* O vacancy near the interface of SiO₂ on the (0001) and (000-1) faces of 4H-SiC, a-SiO₂/4H-SiC(000-1) C-face, interface 2, 1.7 Å into the a-SiO₂, site bonded to 2 Si: DFT-r2SCAN (remark: one site in one model; the same calculation in HSE06 missed its lab check) trap energy E_T − E_V for the +2/0 transition, with E_V of 4H-SiC 0.35 eV, trap energy E_T − E_V for the 0/-1 transition, with E_V of 4H-SiC 1.96 eV